First-principles data

Task: estimate the optB86b-vdW result for the bilayer with ZrS₂ below and HfSSe above, AbC AcB stacking, HfSSe layered S-Hf-Se from the bottom (stacking listed bottom to top, anions in uppercase, layers strained to a common in-plane lattice constant) (remark: not checked against measurements).
Answer: dipole potential step (upper vacuum relative to lower vacuum) 54.6 mV, frequency of the shearing vibration between rigid layers 14.7 cm^-1 and layer-breathing mode (LBM) frequency for rigid layers 34.5 cm^-1

Q: What does hybrid DFT (HSE06) give for a Ti-for-Hf substitution complexed with a S-for-O substitution in baddeleyite-type hafnium(IV) oxide (charge -2, spin 1, on the O site with 3 Hf at a mean 2.08 Å, about C1 symmetry, nucleus: O with 3 Hf at 2.10 to 2.19 Å and 1 Ti at 2.28 Å, 2.28 Å from the atom with the most spin)?
A: The smallest-magnitude principal value of the ¹⁷O hyperfine tensor is 0.72 MHz, the principal component of A(¹⁷O) with the second-largest magnitude is 1.90 MHz, the ¹⁷O principal hyperfine coupling constant (largest in magnitude) is 3.00 MHz and the core correction A1c to the ¹⁷O Fermi-contact hyperfine coupling is 0.02 MHz.

Task: estimate the rev-vdW-DF2 on r²SCAN+rVV10 geometries result for one N2 molecule in Nb₂O₅ glass (at one cell's bottleneck, in a ring of 7 Nb and 7 O atoms, centred 1.93 Å from the nearest atom of the undisturbed glass, closest contact N to O 2.31 Å) (remark: not checked against measurements; a learned potential made the glass; bonds of the glass change).
Answer: gas permeation barrier, taken as the maximum insertion energy along the easiest path through the glass with respect to the free gas 2.03 eV and activation energy for diffusion, from the most stable site to the top of the easiest path through the glass 2.18 eV

Task: estimate the DD-PBE0 on HSE06 geometries result for an Ir-for-Al substitution in alpha-aluminum(III) oxide in R3̄c, no. 167 (charge +2, spin 1, about C1 symmetry, nucleus: Al with 6 O at 1.79 to 2.12 Å, 2.89 Å from the atom with the most spin).
Answer: aluminum-27 nuclear quadrupole coupling eQV_zz/h -4.14 MHz and atomic spin population (Voronoi partitioning) 0.002 electrons

Q: What does rev-vdW-DF2 give for CCCHCHCO* dissociation into CHCHCC* and CO* on Rh(100) (remark: this method missed its lab check)?
A: The Ea from the adsorbed reactant is 0.58 eV.

Q: What does ωB97X-D3(BJ) give for the TS for the homogeneous vapor-phase exchange of ligands that converts NiCl₂ and SiH₂Cl₂ into NiHCl and SiHCl₃ (S = 1 pathway, step 2 of 2)?
A: The r(Si–Cl) for the bond made in the reaction is 2.08 Å and the Mayer bond index of the Si-Cl bond that the reaction creates is 1.04.

Q: What does PBE0-D3(BJ) on r²SCAN+rVV10 geometries give for the reaction Al-O + H2O → Al-OH + H-O of one molecule with one Al-O bond in amorphous LaAlO3 (at one 1.76 Å bond picked for a low transition state and for a low product, with the attacked Al bonded to 4 O, and the leaving O to 2 Al and 1 La at angles of 95° and 121° to the bond) (remark: barely checked against measurements; a learned potential made the glass; other bonds change too; probably about 0.2 eV too low, to judge by coupled cluster on molecules; the search is unsure in glasses with a metal; includes the molecule's move from another atom, where it may react more easily; next to no barrier is left with zero-point energy; the attacked bond doesn't fully break)?
A: The reaction barrier measured from the molecule's most stable state beside the bond is 0.08 eV.

Task: estimate the ωB97M-V/SMD//B3LYP-D4 result for the fourth transition state in the aqueous cleavage of the Ge-O bond of Ge(OH)F2-OSiH3 (a cluster model of SiGe's oxide) by HF with H3O⁺ (3 further explicit waters, etchant at 1 mol/L, its parts already together, associative path; at this point: Ge-O breaks).
Answer: Wiberg bond index of the Ge–O bond to the leaving group 0.08, IAO charge on the central Ge atom 1.88 e and IAO partial charge of the leaving oxygen atom -0.86 e

Q: What does DFT (PBEsol) give for randomly placed Si vacancies in Co2Si in Pnma (3.1 per 100 lattice sites, or 9% of the Si sites, begun with parallel moments)?
A: The shortest Si–Si distance is 2.93 Å, the minimum interatomic distance r_min for Si-Co pairs is 2.23 Å and the shortest Co–Co distance is 2.32 Å.

Task: estimate the HISS result for V_As near the In₀.₅Ga₀.₅As/InP(001) interface, with the In₀.₅Ga₀.₅As pseudomorphic (at a depth of 0.8 Å in the In₀.₅Ga₀.₅As from interface 1) (remark: one site in one model; one charge is only metastable; the same calculation in HSE06 missed its lab check).
Answer: defect transition level (+3/+1) above EV of In₀.₅Ga₀.₅As -0.07 eV, defect transition level (+2/+1) above EV of In₀.₅Ga₀.₅As -0.27 eV, defect transition level (+1/0) above EV of In₀.₅Ga₀.₅As 0.86 eV, defect transition level (+1/-1) above EV of In₀.₅Ga₀.₅As 0.86 eV, defect transition level (0/-1) above EV of In₀.₅Ga₀.₅As 0.86 eV and defect transition level (-1/-2) above EV of In₀.₅Ga₀.₅As 1.34 eV

Task: estimate the HISS result for a N vacancy complexed with an O-for-N substitution in β-trisilicon tetranitride (3-fold Si-coordinated N site (mean distance 1.73 Å) and 3-fold Si-coordinated N site (mean distance 1.74 Å), total magnetic moment 0 μB for q = 0 and 1 μB for q = -1, metastable configuration for q = 0) (remark: from an extrapolated curve; such barriers missed their lab check, and real ones can be far lower).
Answer: height of the crossing point above the initial-state minimum in the configuration coordinate diagram, electron capture at q = 0 0.58 eV

Task: estimate the r²SCAN-D4/SMD//B3LYP-D4 result for the Ge-Ge bond of the germanium cluster model GeH(GeH₃)(OH)-GeH₃ undergoing oxidation by H₂O₂ plus F⁻ in aqueous solution (3 additional explicit water molecules, 1 M preassociated etchant, single-step oxidation) (remark: this method missed its lab check; ωB97M-V's barriers for Ge and SiGe are far above those from measured etch rates).
Answer: ΔG‡(25 °C, largest rise from reactants or any earlier minimum) 94.2 kJ mol⁻¹ and log10 of the pseudo-first-order Eyring rate constant per bond in s⁻¹ at 25 °C and 1 mol/L preassociated etchant -3.7

Q: What does ωB97M-V/C-PCM//B3LYP-D4 give for the wet chemical oxidation of the Si-Si bond in silicon (cluster model Si(SiH₃)F₂-SiH₃) by aqueous HO₂⁻ (1 explicit waters beyond the reactants, c(etchant) = 1 mol/L, multistep oxidation) (remark: this method missed its lab check; with so few waters the separated reactants lie too high, so the etchant seems too reactive)?
A: The Gibbs energy of the fourth transition state relative to the separated reactants (2 Si-O bonds form, Si-Si breaks, O-O breaks and H transfer, 25 °C) is -48.5 kJ/mol and the ΔG(separated reactants → product complex) at 25 °C is -632.8 kJ mol⁻¹.

Q: What does r²SCAN+rVV10 give for the band of the symmetric W-C stretch of C bonded to O and W (one mode per cell) at the reacting site before the step W(CO)5* → W(CO)4* + CO* (earlier: W(CO)6 dissociates at its bond to CO) on bare Ru(0001) (1.0 nm² cell) (remark: such values missed their lab check in r2SCAN+rVV10)?
A: The harm. freq. is 439 cm^-1.

Task: estimate the DFT (PBEsol) result for a single W adatom on Ta(110) with Zn in a quarter of its top layer (remark: the same calculation in r2SCAN+rVV10 missed its lab check on metal adatoms; the added element's arrangement is assumed).
Answer: adatom adsorption energy, E_ads = E(slab+atom) − E(slab) − E(atom) -7.060 eV

Task: estimate the r²SCAN+rVV10 result for an isolated Al adatom on strained Cu(111) (in-plane εxx = εyy = −3%).
Answer: closest Cu separation at the diffusion saddle point (lowest-barrier hop) 2.36 Å, height h at the TS of the most favorable hop, above the top atom of the clean surface 1.90 Å, Bader charge at the saddle point of the lowest-barrier hop 0.88 e and unsigned Hirshfeld spin moment of the adatom in the transition state for the easiest hop 0.00 μB